{"compound": "CuTeSeCl", "space_group": "P21/c", "method": "r2SCAN+D4", "ρ [g/cm³]": 5.01, "decomposition energy (negative if stable) [meV atom⁻¹]": -23}
{"compound": "Th3C2As", "space_group": "Fddd", "method": "DFT-r2SCAN", "ρ [g/cm³]": 9.98, "decomposition energy (negative if stable) [meV atom⁻¹]": 56, "atomisation energy per atom [eV atom⁻¹]": 6.75, "density of states at the Fermi energy [per eV per atom]": 0.32}
{"compound": "Sn2OF2", "space_group": "Amm2", "experiment": "Sn2OF2 (C2/m): density = 5.11 g/cm³ (single crystal, measured density)", "method": "r2SCAN+rVV10", "ρ [g/cm³]": 5.48, "atomisation energy per atom [eV atom⁻¹]": 4.23}
{"compound": "BaGeH", "space_group": "Cmcm", "method": "r2SCAN+rVV10", "ρ [g/cm³]": 4.89, "decomposition energy (negative if stable) [meV atom⁻¹]": 56, "atomisation energy per atom [eV atom⁻¹]": 3.47, "density of states at the Fermi energy [per eV per atom]": 0.27}
{"compound": "GaSeCl", "space_group": "P3m1", "experiment": "GaSeCl (phase not stated): density = 3.54 g/cm³", "method": "DFT-r2SCAN", "ρ [g/cm³]": 3.79, "decomposition energy (negative if stable) [meV atom⁻¹]": 5, "atomisation energy per atom [eV atom⁻¹]": 3.23}
{"compound": "LaZnPO", "space_group": "P63mc", "method": "DFT-r2SCAN", "ρ [g/cm³]": 5.57, "atomisation energy per atom [eV atom⁻¹]": 4.95}
{"compound": "Pd3P2S8", "space_group": "P-3m1", "method": "DFT-r2SCAN", "ρ [g/cm³]": 3.36, "decomposition energy (negative if stable) [meV atom⁻¹]": -60, "atomisation energy per atom [eV atom⁻¹]": 3.68}
{"compound": "LiZnGe", "space_group": "P4/nmm", "method": "DFT-PBEsol", "ρ [g/cm³]": 4.92, "density of states at the Fermi energy [per eV per atom]": 0.24}
{"compound": "Li2Ge3ON4", "space_group": "P21", "method": "r2SCAN+rVV10", "ρ [g/cm³]": 4.65, "decomposition energy (negative if stable) [meV atom⁻¹]": 8, "atomisation energy per atom [eV atom⁻¹]": 4.59}
{"compound": "Nb2O5", "space_group": "C2", "system": "ISPIN = 1", "experiment": "Nb2O5 (phase not stated): density = 4.55 g/cm³, cohesive energy = 6.85 eV per atom (atomization enthalpy at 298 K, from measured heats, thermochemical cycle)", "method": "DFT-r2SCAN", "ρ [g/cm³]": 4.28, "atomisation energy per atom [eV atom⁻¹]": 6.70}
{"compound": "ThAu2Be2", "space_group": "I4/mmm", "method": "DFT-r2SCAN", "ρ [g/cm³]": 12.30, "decomposition energy (negative if stable) [meV atom⁻¹]": 118, "atomisation energy per atom [eV atom⁻¹]": 4.44, "density of states at the Fermi energy [per eV per atom]": 0.71}
{"compound": "GaCuBa", "space_group": "P-6m2", "method": "DFT-r2SCAN", "ρ [g/cm³]": 5.59, "atomisation energy per atom [eV atom⁻¹]": 3.15, "density of states at the Fermi energy [per eV per atom]": 0.643}